Calculated properties

| Formula | Space group | Theory | G [GPa] | Young's modulus [GPa] |
|---|---|---|---|---|
| Mo$_3$Mn$_2$C | R3 | PBEsol | 100 | 262 |